Computed values

compound	symmetry	case	theory	remark	result	experiment
gaseous c-C3F6⁻	-	doublet, anion of: hexafluorocyclopropane	ωB97X-D3(BJ)	-	C-F bond length 1.424 Å; C-C bond length 1.438 Å	-
dissociative attachment process e + PH₂ → H + PH⁻ in the gas phase	-	-	ωB97M-V//ωB97X-D3(BJ)	not checked against measurements	thermochemical threshold energy at 0 K 2.28 eV	-
a-HfO₂ functionalized with OH at 6.7 groups/nm²	-	C atom (bonded to H, 2 C and Zr; one of 5 alike) of intact adsorbed ZrCp(NMe2)3, adsorbate coverage of 0.84 per nm²	HSE06 ΔSCF on r²SCAN+rVV10 geometries	its lab check passed, but had no case like this; one small patch, and a learned potential made the glass; a bond of the surface opens	core-level C 1s binding energy (from the vacuum level of the adsorbate-free surface, calibrated to one measured line) 289.47 eV	-
substrate-free film of 4 cation layers cut parallel to (110) from crystalline SnO₂ of the α-PbO₂ structure type (Pbcn)	-	indexed with a = 4.7 Å, b = 5.7 Å, c = 5.2 Å, no adsorbates	r²SCAN+rVV10	not checked against measurements	surface stress along the cell's 5.23 Å edge (positive if tensile) -1.86 N/m; surface stress perpendicular to the cell's 5.23 Å edge (positive if tensile) -1.11 N/m; magnitude of the shear surface stress along the cell's 5.23 Å edge 0.00 N/m	-
Ga₂O₃ (amorphous)	-	O vacancy holding one H (charge 0; as H on metal; the missing O was bonded to 3 Ga; nearest metals Ga at 1.7 Å, Ga at 1.8 Å, Ga at 2.4 Å, Ga at 3.0 Å and Ga at 3.2 Å)	DFT-HSE06	not checked against measurements; a learned potential made the glass	energy relative to the mean of the two neighbouring charge states (positive if this form is never stable) 1.54 eV	-
Zn_Co in FM Co(0001) (site depth 4.0 Å)	-	-	rev-vdW-DF2	-	height of Zn above the clean surface's top atoms -3.93 Å; displacement of Zn from the lattice site 0.03 Å; distance from Zn to the nearest Co 2.50 Å; Bader charge of Zn 0.13 e; change in the slab's magnetic moment -2.5 μB; largest displacement of a host atom 0.06 Å	-
gaseous NH2Br	-	name: bromoamine	ωB97M-V//ωB97X-D3(BJ)	-	Br 4p share of the extra electron's orbital in the fragmented anion 95 %; root-mean-square radius of the extra electron's orbital in the fragmented anion 1.5 Å	-
3C-silicon carbide	F-43m, No. 216	K_Si, q = +1, S = 2/2, without phonon–carrier scattering, n_def = 1×10²⁰ cm⁻³	PBEsol (partly with r²SCAN force constants) + T-matrix and Boltzmann transport	the same calculation in r2SCAN missed its lab check on dopants that give free carriers; leaves out scattering by the defect's spin or reorientation; may not be converged in the phonon mesh	lattice thermal conductivity at 300 K (with only the defect's mass change) 416 W/(m K)	-
Bi_O in free-standing monolayer BiOCl	-	-	r²SCAN+rVV10	the same atoms are lower as another defect; not checked against measurements	formation energy when neutral (from solid Bi and O2 gas) 7.81 eV	-
cation–anion codoped Pca2₁ HfO₂ (Nb on 3.12% of cation sites, N on 1.56% of anion sites)	-	unstressed, a single quasi-random Hf₃₁NbO₆₃N supercell, uniform P reversal in which polar and spacer layers trade places	DFT (LDA)	the same calculation in r2SCAN+rVV10 missed its lab check; another path to the same state is lower; real films switch at far lower fields	intrinsic coercive field from the path's steepest slope (forward) 21.2 MV/cm; intrinsic coercive field from the path's steepest slope (backward) 21.3 MV/cm	-
gas-phase dissociative electron attachment e⁻ + InH3(NCMe) → InH2(NCMe) + H⁻	-	NCMe: acetonitrile	r²SCAN-D4//ωB97X-D3(BJ)	not checked against measurements	thermochemical threshold energy at 0 K 2.34 eV	-
an adatom of In on free-standing monolayer 1T-PtSe2	-	-	DFT-HSE06	such values missed their lab check	transition level above valence band (+1/0) 1.37 eV; transition level below conduction band (+1/0) 0.61 eV; transition level relative to the vacuum level (+1/0) -4.76 eV; transition level above valence band (0/-1) 2.13 eV; transition level below conduction band (0/-1) -0.15 eV; transition level relative to the vacuum level (0/-1) -4.00 eV	-
gaseous TaH5	-	-	PBE0-D3(BJ)	-	dipole moment 1.72 D; HOMO energy -8.74 eV; theoretical HOMO-LUMO gap 5.83 eV; zero-point energy 83.4 kJ/mol; standard entropy at 298 K 261 J/(mol K); harmonic wavenumber of the strongest infrared band 1911 cm-1	-
amorphous SiO₂ with 4.1 OH per 100 Å² of surface	-	reaction O-H* + HfCl4 → O-HfCl3* + HCl at a full inhibitor layer of bis(dimethylamino)dimethylsilane (bound by SiMe2(NMe2)2 + H* → SiC4H12N* + C2H7N; 2.1 per nm²), less one molecule per cell,, cell footprint 1.45 nm²	optB88-vdW//r²SCAN+rVV10	not checked against measurements; one patch of a glass that a learned potential made; the reference layer relaxed to a lower form; the slab has a lower form	reaction energy (from the separated reactants to the separated products) -0.58 eV	-
Mo	Im-3m	(523) surface, unreconstructed, vicinal to (211)	r²SCAN+rVV10 on rescaled PBEsol geometries	not checked against measurements	surface energy 3.58 J/m²	Mo (bcc, Im-3m): mean surface energy 2.2 J/m²
Cu	Fm-3m	solute Mn on the (111) surface, unreconstructed, with the A step (close-packed, with a square microfacet), on the vicinal (557) surface with terraces 12.4 Å wide, one Mn per 7.6 Å of step, with Mn as an adatom on the terrace, in an fcc hollow	DFT-PBEsol	-	height above the unrelaxed terrace 1.85 Å; shortest Mn-Cu distance 2.42 Å	-
Si-Si bond cleavage in Si(SiH₃)₂(OH)-SiH₃ (a cluster model of silicon) by HF in aqueous solution	-	explicit solvation by 4 further H2O, 1 mol dm⁻³ etchant, by an associative mechanism	PBE0-D3(BJ)/SMD//B3LYP-D4	this method missed its lab check; the change with temperature is unreliable	log10 of the Eyring rate per bond in s⁻¹ (80 °C, 1 mol/L of etchant) -2.7	-
gas-phase dissociative ionization e⁻ + AlMe(OH)2 → AlMe(OH)⁺ + OH + 2 e⁻	-	-	r²SCAN-D4//ωB97X-D3(BJ)	not checked against measurements	thermochemical threshold energy at 0 K 12.07 eV	-
the reaction CH3CHCHC* → CH2CHCHC* + H* on Ru/Si-terminated CsCl-type RuSi(110)	-	-	r²SCAN+rVV10//rev-vdW-DF2	the same calculation in rev-vdW-DF2 missed its lab check	activation barrier from the adsorbed reactant 1.11 eV	-
TiSi₂ (titanium disilicide)	Fddd, No. 70	C54-type structure, setting with b < a < c, sheared along [110] on the (001) plane, remaining stresses relaxed to zero	RPBE	the same calculation in r2SCAN missed its lab check	ideal shear strength (first peak of the true stress) 14.7 GPa	-
TS of the ligand exchange MoO₂Cl₂(g) + AlH₃(g) → MoH(O)₂Cl(g) + AlH₂Cl(g)	-	spin multiplicity 1, reaction step 2/2	ωB97X-D3(BJ)	-	Al-Cl distance (bond that the reaction forms) 2.20 Å; Al-Cl Mayer bond order (bond that the reaction forms) 0.80	-
Al(CH3)3 adsorbed on Si(100)-(2×1) with each dimer atom bonded to a single F	-	undissociated, 0.85 molecules/nm²	HSE06-D3//r²SCAN+rVV10	not checked against measurements; counts from the monomer, though the vapour can be largely dimers; at best metastable, as a reacted form is lower in r2SCAN+rVV10	adsorption energy (negative if bound) -0.61 eV	-
gaseous GeMe3(SiMe3)⁺	-	doublet, cation of: trimethyl(trimethylsilyl)germane	ωB97X-D3(BJ)	-	zero-point energy 6.041 eV	-
amorphous phase of ZrO₂	-	reaction Zr-O + NH3 → Zr-NH2 + H-O of one molecule with one Zr-O bond, molecule still intact beside one typical 2.05 Å bond, original first shell of the target Zr: 7 O, of the leaving O: 3 Zr at 98° and 140° to the bond	r²SCAN+rVV10	a learned potential made the glass; other bonds change too	distance from the attacked Zr to the leaving O 2.08 Å; distance from the attacked Zr to the molecule's N 2.99 Å; distance from the molecule's N to the transferred H 1.02 Å; distance from the leaving O to the transferred H 3.67 Å	-